Simulation summary

Task: estimate the r²SCAN result for La₃Rh₂Au₄ (space group C2/m, no. 12).
Answer: ratio of absorption cross-section to particle volume for a small sphere suspended in water at wavelengths of 400 to 700 nm 19 μm²/μm³ and ratio of absorption cross-section to particle volume for a small sphere suspended in water at wavelengths of 700 to 1350 nm 5.7 μm²/μm³

Q: What does r²SCAN give for WPt₅Zn₄ (space group P4/mmm, no. 123)?
A: The ratio of absorption cross-section to particle volume for a small sphere suspended in water at wavelengths of 400 to 700 nm is 17 μm²/μm³ and the ratio of absorption cross-section to particle volume for a small sphere suspended in water at wavelengths of 700 to 1350 nm is 4.4 μm²/μm³.